r2SCAN+rVV10 run on HfInPSe6 (P21/m), non-spin-polarized finished: mean atomic volume = 27 A^3/atom
DFT (r2SCAN) run on Au3BO4 (C2) finished: mean atomic volume = 14 A^3/atom
DFT (r2SCAN) run on CaZn3O4 (calcium zinc oxide) (Cm) finished: mean atomic volume = 13 A^3/atom
DFT (r2SCAN) run on Fe2AgGe (iron silver germanide) (Pmn21) finished: mean atomic volume = 14 A^3/atom
r2SCAN+rVV10 run on Fe2O3SeSi (Ima2) finished: mean atomic volume = 16 A^3/atom
r2SCAN+rVV10 run on InSn2Sb (Pmmn) finished: mean atomic volume = 35 A^3/atom
r2SCAN+rVV10 run on CP2Sr2Y2 (I4/mmm) finished: mean atomic volume = 25 A^3/atom
DFT (r2SCAN) run on ordered Fe3Sn0.5Ge0.5 (P4/mmm) finished: mean atomic volume = 13 A^3/atom